Within vdW-DF2, the (110) surface of Mn2CoPd (P4/mmm) (6.2 Å film) is found to have a work function φ of 4.50 eV.